Simulation summary

When the gas-phase dissociative electron attachment e⁻ + MgCp(vinyl) → Mg(vinyl)⁻ + Cp is calculated with ωB97M-V//ωB97X-D3(BJ) (remark: not checked against measurements), the thermochemical threshold energy at 0 K is 2.67 eV.
We ran DFT-r2SCAN on a scandium-on-hafnium substitution paired with copper at an interstitial site in m-HfO2 (minimum-energy configuration at every charge state) (remark: not checked against measurements) and found that its relaxation volume (charge +1, Fermi level at the valence band top) is 5.8 Å³ and its relaxation volume (charge +1, Fermi level at the conduction band bottom) is 6.7 Å³.
When a nitrogen-on-oxygen substitution paired with a zirconium-on-silicon substitution in alpha-quartz SiO2 in #154 (charge +2, spin 1/2, about C1 symmetry, nucleus: Si with 4 O at 1.58 to 1.74 Å, 2.74 Å from the atom with the most spin) is calculated with DFT-HSE06 (remark: the isotropic part lacks core polarization), the isotropic ²⁹Si hyperfine coupling a is 5.71 MHz and the axial ²⁹Si hyperfine coupling b (A∥ = a + 2b) is -1.14 MHz.
When H2O2 oxidation of the Ge–Ge linkage of GeH2(GeH3)-GeH3 (a molecular model of germanium) in water (single-step oxidation in 1 M etchant, 2 extra water molecules treated explicitly) is calculated with ωB97M-V/C-PCM//B3LYP-D4 (remark: this method missed its lab check), the Gibbs energy of the reactant complex relative to the separated reactants (25 °C) is 45.7 kJ/mol, the Gibbs energy of the transition state relative to the separated reactants (2 Ge-O bonds form, Ge-Ge breaks and O-O breaks, 25 °C) is 172.5 kJ/mol and the Gibbs energy of the product complex relative to the separated reactants (25 °C) is -317.6 kJ/mol.